Simulation summary

1. CoPb2BaO5 (space group I4/mcm): r2SCAN maximum local moment m_max 2.86 μ_B, volume magnetization μ_0M 0.00 T, energy gain of the FM state over the most stable alternative spin configuration -34 meV per magnetic atom
2. Na3W2O7 (space group I4/mmm): r²SCAN+U maximum local moment m_max 0.11 μ_B, volume magnetization μ_0M 0.03 T, Fermi-level spin polarization magnitude 45 %, energy gain of the FM state over the most stable alternative spin configuration 11 meV per magnetic atom
3. Cr2Ce3N6 (space group I4/mmm): r2SCAN maximum local moment m_max 1.52 μ_B, volume magnetization μ_0M 0.00 T, Fermi-level spin polarization magnitude 0.0 %, energy gain of the FM state over the most stable alternative spin configuration -1 meV per magnetic atom
4. La2O2Br (space group I4/mmm): r²SCAN+D3 maximum local moment m_max 0.11 μ_B